Formula & Space group & System & Theory & Remark & Result \\
\hline
Fe5PtNi6 & Immm & - & EAM (force field) & without LO-TO splitting & top optical phonon 301 cm-1 \\
GaIn7Se4S4 & P3m1 & -1.5% isotropic strain within the (0001) plane & r²SCAN+D3(BJ) & - & mean electron mass 0.19 m_e \\
La8P4Se2S & C2/m & - & PBEsol & - & density of states within about 0.4 eV of the Fermi level 0.588 states/eV per atom \\
Ti2N2Se & P63/mmc & cell parameters taken from Hf2N2Se & r2SCAN & - & density of states within about 0.2 eV of the Fermi level 0.166 states/eV per atom; shear modulus (Hill average) 31.73 GPa; Young's modulus (Hill average) 82.39 GPa; elastic constant C11 127.9 GPa; elastic constant C12 58.94 GPa; elastic constant C13 34.63 GPa \\
GaYN2 & P3m1 & cell parameters taken from InGaN2 & HSE06@PBE & - & calculated smallest direct gap 3.033 eV \\
Ag2S3 & R-3m & pressure: 7.5 GPa & r²SCAN+D3(BJ) & - & volume 16.4 Å³/atom \\
Fe2Pt2PdNi2 & C2/m & +1% uniaxial strain along [001], other dimensions held & PBEsol & - & mean distance to the nearest neighbour 2.560 Å; shortest distance from Pd to its first shell of neighbours 2.604 Å; longest distance from Pd to its first shell of neighbours 2.686 Å \\
CoB2PbO6 & R-3 & on the lattice of CoB2SnO6 & r2SCAN & doubtful: the cells may be in different spin or electronic states, so their differences needn't come from the stated change & density of states within about 0.2 eV of the Fermi level 0.473 states/eV per atom \\